Relaxed structures from a DFT study of SiH3N(CH3)2 adsorbed on Si-terminated C54-TiSi2(111) precovered with 8.8 CH3 per nm²

They can include metastable forms and reference structures, such as a clean host or a free molecule. Learned potentials proposed many of the starting structures, and made any amorphous part.

A slab (C12H36Si48Ti24), relaxed in rev-vdW-DF2 with the first 30 atoms held:
120
Lattice="11.8869 0 0 -3.2621 11.4608 0 0 0 22.5" pbc="T T F"
Si 0.07 2.651 6
Si 6.014 2.651 6
Si 2.945 6.471 6
Si 8.889 6.471 6
Si -0.123 10.292 6
Si 5.82 10.292 6
Si 3.042 1.896 6.934
Si 8.986 1.896 6.934
Si -0.026 5.716 6.934
Si 5.917 5.716 6.934
Si 2.849 9.536 6.934
Si 8.792 9.536 6.934
Ti 5.072 0.384 7.256
Ti 11.016 0.384 7.256
Ti 2.004 4.204 7.256
Ti 7.947 4.204 7.256
Ti -1.065 8.024 7.256
Ti 4.879 8.024 7.256
Ti -0.968 3.448 8.19
Ti 4.975 3.448 8.19
Ti 1.907 7.269 8.19
Ti 7.85 7.269 8.19
Ti -1.162 11.089 8.19
Ti 4.782 11.089 8.19
Si 1.062 1.936 8.512
Si 7.005 1.936 8.512
Si 3.937 5.757 8.512
Si 9.88 5.757 8.512
Si 0.868 9.577 8.512
Si 6.812 9.577 8.512
Si 0.897 5.02 9.448
Si 6.84 5.02 9.448
Si 3.995 1.212 9.457
Si 9.938 1.213 9.457
Si -2.122 8.828 9.488
Si 3.822 8.828 9.488
Si 2.912 3.451 9.707
Si 8.855 3.452 9.707
Si 2.719 11.074 9.696
Si 8.661 11.074 9.695
Si -0.136 7.277 9.774
Si 5.808 7.277 9.775
Si 2.771 6.421 10.429
Si 8.715 6.421 10.43
Si -0.054 2.726 10.544
Si 5.89 2.726 10.544
Si -0.195 10.371 10.696
Si 5.748 10.372 10.695
Ti 1.953 1.216 11.064
Ti 7.896 1.217 11.065
Ti -1.039 5.027 11.12
Ti 4.903 5.026 11.119
Ti 1.784 8.72 11.183
Ti 7.726 8.72 11.182
Ti 4.941 0.402 11.893
Ti 10.883 0.402 11.891
Ti 1.865 4.188 11.888
Ti 7.809 4.189 11.888
Ti -1.045 8.129 11.986
Ti 4.9 8.13 11.986
Si -2.288 10.378 12.01
Si 3.657 10.379 12.012
Si 3.913 2.737 12.341
Si 9.856 2.737 12.34
Si 2.959 6.532 12.675
Si 8.899 6.536 12.676
Si 0.552 6.248 12.938
Si 6.491 6.245 12.94
Si 0.373 2.386 13.044
Si 6.318 2.387 13.045
Si 0.828 9.52 13.634
Si 6.77 9.518 13.634
H 2.812 0.294 13.935
H 8.754 0.291 13.936
H 4.56 0.692 13.941
H 10.5 0.692 13.935
H -1.663 8.261 13.921
H 4.273 8.27 13.917
C 3.358 3.478 14.069
C 9.304 3.481 14.067
H 2.425 4.09 14.075
H 8.37 4.093 14.074
C 0.545 11.36 14.173
C 6.488 11.359 14.171
C -0.872 8.915 14.374
C 5.071 8.912 14.374
H 4.146 4.129 14.469
H 10.092 4.132 14.467
H -1.405 9.808 14.715
H 4.545 9.807 14.723
H 3.163 2.644 14.76
H 9.109 2.647 14.759
C 0.344 5.982 14.846
C 6.285 5.978 14.848
C 0.448 2.104 14.967
C 6.393 2.104 14.968
H 2.492 8.112 15.035
H 8.432 8.109 15.036
H 0.67 4.966 15.109
H 6.613 4.962 15.111
H -0.719 6.075 15.123
H 5.222 6.067 15.126
C 1.96 9.068 15.111
C 7.901 9.065 15.111
H 0.906 1.123 15.173
H 6.843 1.119 15.173
H 2.698 9.87 15.24
H 8.64 9.866 15.242
H -0.581 8.334 15.26
H 5.359 8.322 15.255
H 0.638 11.297 15.271
H 6.586 11.298 15.269
H -0.56 2.104 15.407
H 5.386 2.115 15.41
H 1.041 2.872 15.482
H 6.994 2.868 15.481
H 0.924 6.684 15.46
H 6.863 6.68 15.461
H 7.278 9.048 16.021
H 1.34 9.05 16.022

A slab (C12H36Si48Ti24), relaxed in rev-vdW-DF2 with the first 30 atoms held:
120
Lattice="11.8869 0 0 -3.2621 11.4608 0 0 0 22.5" pbc="T T F"
Si 0.07 2.651 6
Si 6.014 2.651 6
Si 2.945 6.471 6
Si 8.889 6.471 6
Si -0.123 10.292 6
Si 5.82 10.292 6
Si 3.042 1.896 6.934
Si 8.986 1.896 6.934
Si -0.026 5.716 6.934
Si 5.917 5.716 6.934
Si 2.849 9.536 6.934
Si 8.792 9.536 6.934
Ti 5.072 0.384 7.256
Ti 11.016 0.384 7.256
Ti 2.004 4.204 7.256
Ti 7.947 4.204 7.256
Ti -1.065 8.024 7.256
Ti 4.879 8.024 7.256
Ti -0.968 3.448 8.19
Ti 4.975 3.448 8.19
Ti 1.907 7.269 8.19
Ti 7.85 7.269 8.19
Ti -1.162 11.089 8.19
Ti 4.782 11.089 8.19
Si 1.062 1.936 8.512
Si 7.005 1.936 8.512
Si 3.937 5.757 8.512
Si 9.88 5.757 8.512
Si 0.868 9.577 8.512
Si 6.812 9.577 8.512
Si 0.896 5.021 9.447
Si 6.84 5.021 9.447
Si 3.995 1.213 9.457
Si 9.938 1.213 9.457
Si -2.122 8.828 9.488
Si 3.822 8.828 9.488
Si 2.912 3.452 9.707
Si 8.855 3.452 9.707
Si 2.718 11.074 9.697
Si 8.661 11.074 9.695
Si -0.136 7.278 9.774
Si 5.808 7.278 9.775
Si 2.77 6.421 10.429
Si 8.715 6.422 10.43
Si -0.054 2.727 10.544
Si 5.89 2.727 10.543
Si -0.195 10.373 10.696
Si 5.748 10.373 10.696
Ti 1.952 1.217 11.064
Ti 7.896 1.217 11.065
Ti -1.04 5.027 11.12
Ti 4.904 5.027 11.12
Ti 1.783 8.721 11.182
Ti 7.726 8.721 11.182
Ti 4.939 0.403 11.893
Ti 10.883 0.403 11.892
Ti 1.864 4.19 11.887
Ti 7.809 4.19 11.887
Ti -1.045 8.131 11.985
Ti 4.9 8.13 11.986
Si -2.288 10.38 12.01
Si 3.656 10.379 12.012
Si 3.91 2.739 12.339
Si 9.855 2.739 12.339
Si 2.958 6.535 12.675
Si 8.902 6.535 12.676
Si 6.494 6.248 12.938
Si 0.551 6.251 12.937
Si 0.371 2.389 13.045
Si 6.315 2.391 13.045
Si 0.827 9.524 13.633
Si 6.769 9.521 13.634
H 2.811 0.298 13.934
H 8.743 0.289 13.935
H 4.558 0.697 13.94
H 10.487 0.698 13.934
H -1.664 8.265 13.919
H 4.276 8.264 13.918
C 3.352 3.482 14.065
C 9.302 3.481 14.066
H 2.418 4.094 14.069
H 8.369 4.094 14.073
C 0.545 11.364 14.171
C 6.48 11.362 14.17
C -0.874 8.921 14.371
C 5.072 8.908 14.375
H 4.139 4.133 14.467
H 10.091 4.132 14.467
H -1.408 9.815 14.709
H 4.544 9.8 14.727
H 3.154 2.648 14.757
H 9.107 2.647 14.758
C 0.343 5.99 14.846
C 6.29 5.979 14.847
C 0.444 2.109 14.967
C 6.385 2.111 14.968
H 2.491 8.117 15.035
H 8.434 8.118 15.037
H 0.679 4.978 15.114
H 6.621 4.964 15.109
H -0.721 6.074 15.122
H 5.227 6.066 15.125
C 1.959 9.072 15.109
C 7.901 9.073 15.111
H 0.918 1.135 15.174
H 6.811 1.115 15.176
H 2.697 9.875 15.237
H 8.638 9.876 15.241
H -0.585 8.342 15.26
H 5.365 8.318 15.254
H 0.639 11.301 15.269
H 6.577 11.3 15.268
H -0.564 2.094 15.406
H 5.378 2.146 15.409
H 1.024 2.887 15.483
H 7.003 2.861 15.479
H 0.916 6.7 15.457
H 6.867 6.683 15.46
H 1.338 9.057 16.02
H 7.279 9.057 16.021

A slab (C12H36Si48Ti24), relaxed in rev-vdW-DF2 with the first 30 atoms held:
120
Lattice="11.8869 0 0 -3.2621 11.4608 0 0 0 22.5" pbc="T T F"
Si 0.07 2.651 6
Si 6.014 2.651 6
Si 2.945 6.471 6
Si 8.889 6.471 6
Si -0.123 10.292 6
Si 5.82 10.292 6
Si 3.042 1.896 6.934
Si 8.986 1.896 6.934
Si -0.026 5.716 6.934
Si 5.917 5.716 6.934
Si 2.849 9.536 6.934
Si 8.792 9.536 6.934
Ti 5.072 0.384 7.256
Ti 11.016 0.384 7.256
Ti 2.004 4.204 7.256
Ti 7.947 4.204 7.256
Ti -1.065 8.024 7.256
Ti 4.879 8.024 7.256
Ti -0.968 3.448 8.19
Ti 4.975 3.448 8.19
Ti 1.907 7.269 8.19
Ti 7.85 7.269 8.19
Ti -1.162 11.089 8.19
Ti 4.782 11.089 8.19
Si 1.062 1.936 8.512
Si 7.005 1.936 8.512
Si 3.937 5.757 8.512
Si 9.88 5.757 8.512
Si 0.868 9.577 8.512
Si 6.812 9.577 8.512
Si 3.968 1.224 9.472
Si 9.911 1.224 9.472
Si 0.906 5.031 9.476
Si 6.85 5.031 9.476
Si -2.165 8.875 9.469
Si 3.778 8.875 9.469
Si 2.928 3.446 9.746
Si 8.872 3.446 9.746
Si -0.171 7.272 9.739
Si 5.772 7.272 9.738
Si 2.733 11.106 9.75
Si 8.677 11.106 9.751
Si 0.002 2.663 10.463
Si 5.947 2.665 10.463
Si 2.845 6.529 10.528
Si 8.788 6.529 10.529
Si -0.2 10.322 10.528
Si 5.743 10.322 10.528
Ti 2.043 1.155 11.191
Ti 7.986 1.155 11.191
Ti -1.147 4.928 11.17
Ti 4.797 4.929 11.17
Ti 1.825 8.81 11.179
Ti 7.768 8.81 11.179
Ti 4.952 0.47 11.898
Ti 10.895 0.47 11.899
Ti 1.914 4.294 11.869
Ti 7.857 4.294 11.869
Ti -1.212 8.076 11.909
Ti 4.732 8.075 11.909
Si 0.725 6.516 12.357
Si 6.67 6.517 12.357
Si -2.374 10.351 12.477
Si 3.57 10.351 12.477
Si 0.006 2.745 12.764
Si 5.95 2.743 12.763
Si 3.57 2.549 12.894
Si 9.514 2.548 12.895
Si 3.112 6.336 13.046
Si 9.056 6.335 13.047
Si -0.011 10.287 12.999
Si 5.932 10.284 12.999
H -0.811 7.866 14.05
H 5.285 0.344 14.081
H 11.227 0.344 14.08
C 0.106 7.221 14.061
C 6.049 7.218 14.062
H 5.133 7.864 14.052
C -2.991 11.184 14.136
C 2.954 11.184 14.137
H 1.461 4.237 14.268
H 7.408 4.237 14.262
C 0.556 3.606 14.388
C 6.504 3.606 14.383
H 0.893 7.826 14.522
H 6.837 7.819 14.526
H 1.051 0.373 14.55
H 6.996 0.373 14.55
H -0.268 4.258 14.705
H 5.68 4.258 14.703
H -0.15 6.385 14.725
H 5.792 6.379 14.723
C 3.48 2.48 14.839
C 9.423 2.478 14.839
C -0.033 10.268 14.95
C 5.911 10.265 14.95
H 2.718 10.387 14.857
H 8.66 10.387 14.856
C 3.1 6.328 14.993
C 9.046 6.326 14.994
H 2.606 1.887 15.143
H 8.55 1.884 15.143
H 0.777 2.873 15.176
H 6.727 2.874 15.171
H 4.369 1.989 15.263
H 10.312 1.987 15.263
H 3.387 3.471 15.307
H 9.331 3.468 15.307
H -0.93 9.748 15.318
H 5.014 9.748 15.318
H -0.03 11.293 15.344
H 5.918 11.29 15.345
H 3.9 5.676 15.374
H 9.848 5.676 15.373
H 2.147 5.947 15.387
H 8.094 5.942 15.388
H 3.265 7.338 15.4
H 9.209 7.336 15.401
H 6.789 9.747 15.355
H 0.846 9.753 15.357

A slab (C12H36Si48Ti24), relaxed in rev-vdW-DF2 with the first 30 atoms held:
120
Lattice="11.8869 0 0 -3.2621 11.4608 0 0 0 22.5" pbc="T T F"
Si 0.07 2.651 6
Si 6.014 2.651 6
Si 2.945 6.471 6
Si 8.889 6.471 6
Si -0.123 10.292 6
Si 5.82 10.292 6
Si 3.042 1.896 6.934
Si 8.986 1.896 6.934
Si -0.026 5.716 6.934
Si 5.917 5.716 6.934
Si 2.849 9.536 6.934
Si 8.792 9.536 6.934
Ti 5.072 0.384 7.256
Ti 11.016 0.384 7.256
Ti 2.004 4.204 7.256
Ti 7.947 4.204 7.256
Ti -1.065 8.024 7.256
Ti 4.879 8.024 7.256
Ti -0.968 3.448 8.19
Ti 4.975 3.448 8.19
Ti 1.907 7.269 8.19
Ti 7.85 7.269 8.19
Ti -1.162 11.089 8.19
Ti 4.782 11.089 8.19
Si 1.062 1.936 8.512
Si 7.005 1.936 8.512
Si 3.937 5.757 8.512
Si 9.88 5.757 8.512
Si 0.868 9.577 8.512
Si 6.812 9.577 8.512
Si 0.896 5.02 9.447
Si 6.839 5.02 9.447
Si 3.996 1.213 9.457
Si 9.939 1.212 9.457
Si -2.121 8.828 9.488
Si 3.822 8.828 9.488
Si 2.912 3.452 9.707
Si 8.855 3.451 9.706
Si 2.718 11.073 9.696
Si 8.661 11.073 9.697
Si -0.135 7.278 9.775
Si 5.808 7.277 9.774
Si 2.771 6.421 10.43
Si 8.713 6.421 10.429
Si -0.053 2.727 10.544
Si 5.89 2.727 10.544
Si -0.195 10.372 10.696
Si 5.747 10.372 10.694
Ti 1.953 1.217 11.065
Ti 7.896 1.217 11.064
Ti -1.04 5.027 11.118
Ti 4.904 5.027 11.12
Ti 1.784 8.721 11.181
Ti 7.726 8.72 11.181
Ti 4.94 0.402 11.893
Ti 10.882 0.4 11.895
Ti 1.865 4.189 11.887
Ti 7.809 4.189 11.887
Ti -1.043 8.13 11.986
Ti 4.9 8.13 11.985
Si -2.286 10.379 12.012
Si 3.657 10.379 12.011
Si 3.912 2.737 12.339
Si 9.857 2.738 12.338
Si 2.959 6.535 12.676
Si 8.903 6.534 12.675
Si 0.551 6.247 12.937
Si 6.495 6.248 12.937
Si 0.375 2.385 13.045
Si 6.317 2.388 13.044
Si 0.829 9.52 13.633
Si 6.772 9.523 13.631
H 2.809 0.29 13.937
H 8.746 0.29 13.932
H 4.554 0.696 13.938
H 10.488 0.703 13.936
H -1.663 8.262 13.919
H 4.282 8.263 13.919
C 3.359 3.481 14.066
C 9.303 3.48 14.066
H 2.426 4.093 14.073
H 8.37 4.093 14.073
C 0.545 11.36 14.172
C 6.482 11.363 14.168
C -0.869 8.91 14.373
C 5.075 8.914 14.372
H 4.148 4.133 14.466
H 10.092 4.13 14.467
H -1.399 9.803 14.721
H 4.543 9.807 14.719
H 3.165 2.648 14.759
H 9.107 2.646 14.757
C 0.344 5.98 14.845
C 6.292 5.984 14.846
C 0.45 2.099 14.967
C 6.388 2.108 14.967
H 2.494 8.113 15.034
H 8.439 8.12 15.032
H 0.671 4.964 15.108
H 6.622 4.969 15.11
H -0.719 6.071 15.123
H 5.23 6.074 15.126
C 1.962 9.069 15.11
C 7.905 9.075 15.107
H 0.902 1.115 15.171
H 6.831 1.12 15.175
H 2.7 9.87 15.24
H 8.643 9.878 15.235
H -0.577 8.324 15.256
H 5.368 8.33 15.256
H 0.642 11.297 15.27
H 6.578 11.3 15.266
H -0.556 2.108 15.41
H 5.381 2.125 15.409
H 1.05 2.863 15.48
H 6.994 2.867 15.481
H 0.923 6.682 15.459
H 6.873 6.688 15.456
H 1.34 9.051 16.02
H 7.285 9.058 16.019

A slab (C14H45NSi49Ti24), relaxed in rev-vdW-DF2 with the first 30 atoms held:
133
Lattice="11.8869 0 0 -3.2621 11.4608 0 0 0 27.5" pbc="T T F"
Si 0.07 2.651 6
Si 6.014 2.651 6
Si 2.945 6.471 6
Si 8.889 6.471 6
Si -0.123 10.292 6
Si 5.82 10.292 6
Si 3.042 1.896 6.934
Si 8.986 1.896 6.934
Si -0.026 5.716 6.934
Si 5.917 5.716 6.934
Si 2.849 9.536 6.934
Si 8.792 9.536 6.934
Ti 5.072 0.384 7.256
Ti 11.016 0.384 7.256
Ti 2.004 4.204 7.256
Ti 7.947 4.204 7.256
Ti -1.065 8.024 7.256
Ti 4.879 8.024 7.256
Ti -0.968 3.448 8.19
Ti 4.975 3.448 8.19
Ti 1.907 7.269 8.19
Ti 7.85 7.269 8.19
Ti -1.162 11.089 8.19
Ti 4.782 11.089 8.19
Si 1.062 1.936 8.512
Si 7.005 1.936 8.512
Si 3.937 5.757 8.512
Si 9.88 5.757 8.512
Si 0.868 9.577 8.512
Si 6.812 9.577 8.512
Si 4.002 1.19 9.431
Si 0.938 5.003 9.409
Si -2.122 8.826 9.427
Si 9.946 1.231 9.499
Si 6.859 5.04 9.477
Si 3.843 8.801 9.491
Si 2.879 3.402 9.68
Si 8.852 3.471 9.723
Si -0.137 7.253 9.687
Si 2.698 11.07 9.677
Si 8.698 11.081 9.686
Si 5.847 7.265 9.799
Si 5.88 2.689 10.537
Si 2.786 6.472 10.535
Si 5.737 10.412 10.625
Si 8.768 6.467 10.666
Si -0.214 10.314 10.666
Si -0.02 2.677 10.862
Ti -1.046 4.997 10.944
Ti 2.002 1.126 10.976
Ti 7.736 8.919 11.01
Ti 4.77 4.917 11.084
Ti 1.777 8.735 11.156
Ti 7.853 1.231 11.28
Ti 10.916 0.349 11.817
Ti 1.961 4.263 11.843
Ti -1.209 8.007 11.832
Ti 4.91 0.364 11.869
Ti 7.735 4.234 11.863
Si 3.684 10.302 11.941
Ti 5.063 8.058 12.051
Si -2.168 10.294 12.146
Si 0.786 6.455 12.159
Si 3.812 2.667 12.302
Si 9.962 2.816 12.422
Si 7.739 7.038 12.723
Si 3.175 6.379 13.001
H 1.719 1.217 13.072
Si 6.239 2.36 13.091
Si 5.937 5.697 13.25
C 0.97 0.413 13.3
Si 9.055 0.655 13.436
Si 0.365 9.409 13.392
Si 6.879 9.761 13.418
H -0.004 0.955 13.497
H 4.014 0.651 13.703
H 1.843 3.725 13.926
C 2.834 3.195 13.973
H -0.803 4.466 13.983
H -1.925 7.533 13.975
H 4.522 8.344 13.956
C 9.076 6.863 14.094
C 10.527 3.531 14.156
H 9.447 5.834 14.15
C 0.701 11.123 14.222
H 1.245 0.056 14.303
C 5.191 9.184 14.309
H 2.606 2.261 14.509
H 4.492 10.005 14.527
H 3.457 3.823 14.619
H -0.694 2.836 14.693
H 9.674 3.762 14.813
H 9.033 9.516 14.799
H 1.632 10.993 14.796
C 2.957 6.42 14.929
C 6.072 2.246 15.016
H 0.26 7.431 15.021
C 7.964 9.653 15.014
H -0.098 11.309 14.96
H 8.665 7.124 15.078
C 0.403 8.516 15.096
C 6.064 5.545 15.163
H 1.939 6.08 15.163
C 9.045 0.979 15.32
H 6.291 1.216 15.333
H 5.048 2.483 15.337
H 3.084 7.436 15.328
H 5.549 8.79 15.276
H 7.1 5.285 15.436
H 6.761 2.924 15.535
H 3.662 5.766 15.453
H 8.613 1.954 15.567
H 5.407 4.776 15.588
H 5.825 6.505 15.645
H 1.337 8.713 15.649
H 7.849 10.588 15.585
H 10.076 0.956 15.704
H 7.645 8.832 15.672
H -0.426 8.932 15.697
H 8.468 0.208 15.852
H -0.79 5.617 16.619
H -1.939 7.707 17.279
H 9.61 3.564 17.378
H 7.837 3.567 17.565
Si -1.62 6.3 17.653
N 8.759 5.453 17.77
C 8.777 4.008 17.943
H 6.685 5.668 18.078
H 7.63 7.169 18.244
C 7.637 6.088 18.447
H -0.824 6.332 18.931
H 8.881 3.703 19.005
H 7.662 5.944 19.547

A slab (C14H45NSi49Ti24), relaxed in rev-vdW-DF2 with the first 30 atoms held:
133
Lattice="11.8869 0 0 -3.2621 11.4608 0 0 0 27.5" pbc="T T F"
Si 0.07 2.651 6
Si 6.014 2.651 6
Si 2.945 6.471 6
Si 8.889 6.471 6
Si -0.123 10.292 6
Si 5.82 10.292 6
Si 3.042 1.896 6.934
Si 8.986 1.896 6.934
Si -0.026 5.716 6.934
Si 5.917 5.716 6.934
Si 2.849 9.536 6.934
Si 8.792 9.536 6.934
Ti 5.072 0.384 7.256
Ti 11.016 0.384 7.256
Ti 2.004 4.204 7.256
Ti 7.947 4.204 7.256
Ti -1.065 8.024 7.256
Ti 4.879 8.024 7.256
Ti -0.968 3.448 8.19
Ti 4.975 3.448 8.19
Ti 1.907 7.269 8.19
Ti 7.85 7.269 8.19
Ti -1.162 11.089 8.19
Ti 4.782 11.089 8.19
Si 1.062 1.936 8.512
Si 7.005 1.936 8.512
Si 3.937 5.757 8.512
Si 9.88 5.757 8.512
Si 0.868 9.577 8.512
Si 6.812 9.577 8.512
Si 4.002 1.19 9.43
Si 0.938 5.003 9.41
Si -2.121 8.825 9.427
Si 9.947 1.23 9.499
Si 6.859 5.04 9.477
Si 3.843 8.801 9.491
Si 2.879 3.402 9.68
Si 8.852 3.471 9.724
Si -0.137 7.253 9.686
Si 2.698 11.07 9.677
Si 8.698 11.081 9.686
Si 5.847 7.265 9.798
Si 5.878 2.688 10.537
Si 2.786 6.472 10.535
Si 5.737 10.411 10.626
Si 8.768 6.466 10.667
Si -0.214 10.314 10.667
Si -0.02 2.676 10.862
Ti -1.046 4.996 10.944
Ti 2.001 1.125 10.977
Ti 7.736 8.918 11.01
Ti 4.77 4.916 11.084
Ti 1.777 8.734 11.156
Ti 7.853 1.23 11.28
Ti 10.916 0.348 11.817
Ti 1.961 4.262 11.843
Ti -1.209 8.006 11.831
Ti 4.911 0.366 11.867
Ti 7.734 4.232 11.864
Si 3.683 10.3 11.94
Ti 5.062 8.057 12.051
Si -2.168 10.293 12.146
Si 0.786 6.454 12.158
Si 3.812 2.666 12.303
Si 9.962 2.816 12.423
Si 7.736 7.036 12.722
Si 3.174 6.378 13.001
H 1.718 1.217 13.072
Si 6.24 2.357 13.093
Si 5.934 5.695 13.249
C 0.971 0.412 13.301
Si 9.055 0.654 13.436
Si 0.358 9.402 13.397
Si 6.878 9.76 13.418
H -0.004 0.952 13.499
H 4.01 0.64 13.7
H 1.844 3.724 13.927
C 2.835 3.195 13.975
H -0.809 4.47 13.983
H -1.925 7.519 13.973
H 4.521 8.344 13.955
C 9.07 6.858 14.095
C 10.528 3.531 14.156
H 9.432 5.826 14.159
C 0.702 11.114 14.224
H 1.248 0.054 14.304
C 5.191 9.183 14.309
H 2.607 2.261 14.512
H 4.491 10.004 14.526
H 3.458 3.824 14.62
H -0.687 2.839 14.689
H 9.676 3.755 14.817
H 9.032 9.514 14.798
H 1.637 10.986 14.791
C 2.954 6.422 14.928
C 6.072 2.242 15.018
H 0.246 7.422 15.025
C 7.964 9.653 15.013
H -0.092 11.303 14.968
H 8.66 7.129 15.078
C 0.385 8.508 15.101
C 6.061 5.54 15.162
H 1.937 6.075 15.162
C 9.047 0.979 15.32
H 6.294 1.213 15.335
H 5.047 2.477 15.338
H 3.071 7.442 15.322
H 5.548 8.79 15.275
H 7.096 5.275 15.434
H 6.759 2.921 15.539
H 3.663 5.778 15.456
H 8.611 1.952 15.567
H 5.402 4.773 15.586
H 5.826 6.501 15.646
H 7.85 10.589 15.583
H 10.079 0.96 15.702
H 1.314 8.707 15.661
H 7.643 8.834 15.673
H -0.449 8.92 15.696
H 8.473 0.206 15.853
H -0.801 5.59 16.639
H -1.993 7.661 17.282
H 9.636 3.511 17.41
H 7.863 3.481 17.599
Si -1.647 6.263 17.668
N 8.749 5.386 17.789
C 8.795 3.943 17.973
H 6.671 5.563 18.09
H 7.586 7.083 18.249
C 7.613 6.003 18.459
H -0.854 6.321 18.946
H 8.906 3.649 19.037
H 7.639 5.867 19.56

A slab (C14H45NSi49Ti24), relaxed in rev-vdW-DF2 with the first 30 atoms held:
133
Lattice="11.8869 0 0 -3.2621 11.4608 0 0 0 27.5" pbc="T T F"
Si 0.07 2.651 6
Si 6.014 2.651 6
Si 2.945 6.471 6
Si 8.889 6.471 6
Si -0.123 10.292 6
Si 5.82 10.292 6
Si 3.042 1.896 6.934
Si 8.986 1.896 6.934
Si -0.026 5.716 6.934
Si 5.917 5.716 6.934
Si 2.849 9.536 6.934
Si 8.792 9.536 6.934
Ti 5.072 0.384 7.256
Ti 11.016 0.384 7.256
Ti 2.004 4.204 7.256
Ti 7.947 4.204 7.256
Ti -1.065 8.024 7.256
Ti 4.879 8.024 7.256
Ti -0.968 3.448 8.19
Ti 4.975 3.448 8.19
Ti 1.907 7.269 8.19
Ti 7.85 7.269 8.19
Ti -1.162 11.089 8.19
Ti 4.782 11.089 8.19
Si 1.062 1.936 8.512
Si 7.005 1.936 8.512
Si 3.937 5.757 8.512
Si 9.88 5.757 8.512
Si 0.868 9.577 8.512
Si 6.812 9.577 8.512
Si 9.985 1.19 9.424
Si 6.876 5.025 9.426
Si -2.224 8.841 9.42
Si 4.016 1.211 9.497
Si 0.992 4.993 9.473
Si 3.773 8.836 9.461
Si -0.176 7.243 9.623
Si 8.835 3.418 9.667
Si 5.799 7.272 9.718
Si 2.708 11.09 9.705
Si 3.013 3.433 9.796
Si 8.666 11.082 9.759
Si -0.303 10.235 10.435
Si 8.725 6.493 10.546
Si 5.747 10.324 10.561
Si 0.023 2.776 10.715
Si 2.878 6.546 10.71
Si 5.937 2.656 10.774
Ti 7.989 1.119 10.941
Ti -1.143 4.988 10.988
Ti 1.889 1.083 11.074
Ti 4.949 5.097 11.115
Ti 1.746 8.833 11.158
Ti 7.719 8.775 11.195
Ti 7.887 4.276 11.829
Ti -1.231 8.012 11.787
Ti 4.937 0.443 11.873
Ti 4.757 8.032 11.918
Ti 10.861 0.321 11.954
Ti 2.102 4.173 11.976
Si 0.812 6.377 12.017
Si 9.758 2.647 12.139
Si 3.696 10.388 12.154
Si -0.252 10.477 12.721
Si 4.71 3.166 12.787
Si 6.714 6.408 12.818
Si -2.602 9.987 12.947
Si 9.306 6.205 12.993
H 1.989 8.706 12.988
Si 0.571 2.052 13.088
Si 6.072 10.01 13.091
Si 3.047 1.647 13.285
Si 3.74 5.788 13.407
H -1.056 7.662 13.526
Si 0.538 8.268 13.565
H 1.063 6.679 13.675
H 4.013 8.536 13.755
C 3.162 11.281 13.822
H 5.484 0.44 13.885
C 9.014 3.084 13.883
H 8.186 3.838 13.919
H 1.432 4.524 13.879
H -0.3 4.201 14.041
C 0.68 3.714 14.066
H 10.784 0.321 14.158
H 7.229 0.474 14.181
H 6.627 2.415 14.184
C 3.694 7.561 14.195
H 8.621 2.156 14.325
C 5.781 3.075 14.379
C 11.477 1.142 14.463
H 2.673 7.758 14.538
H 9.757 3.514 14.562
H 2.999 10.485 14.561
H 6.161 4.059 14.67
C 6.759 6.694 14.745
C -2.598 9.594 14.847
C 9.693 5.999 14.889
H 10.872 1.883 14.997
H -1.175 5.595 14.972
H 7.663 7.248 15.006
H 8.568 8.78 15.001
C 5.893 10.103 15.025
H 0.902 3.412 15.103
H 5.927 7.286 15.127
H 4.297 7.446 15.101
H 0.29 0.686 15.169
C 2.902 1.362 15.185
H 5.232 2.659 15.234
H 3.513 3.967 15.244
C 3.69 5.045 15.202
H -1.611 9.219 15.15
H 6.799 5.748 15.307
N 0.681 8.472 15.3
H 0.922 10.555 15.268
H 2.333 0.444 15.383
H 9.011 5.335 15.433
H 9.7 6.976 15.389
H 4.999 9.574 15.381
H 5.825 11.15 15.36
H 6.769 9.655 15.511
H -2.885 10.402 15.529
H 3.899 1.233 15.629
H 2.41 2.193 15.71
H 2.841 5.548 15.694
H 0.619 6.397 15.71
H 4.592 5.279 15.788
C 0.923 9.727 15.983
C 0.689 7.359 16.234
H 1.898 9.713 16.514
H 0.137 9.927 16.738
H 1.624 7.357 16.829
H -0.159 7.425 16.943
